Simulation summary

1. ordered W0.5Mo0.5O3 (space group No. 74): PET-MAD-S 1.6 (machine-learned potential) (remark: without LO-TO splitting) top zone-centre optical mode 1006 cm-1
2. WNi (space group No. 123): PET-OMat-S (machine-learned potential) (remark: without LO-TO splitting) top zone-centre optical mode 218 cm-1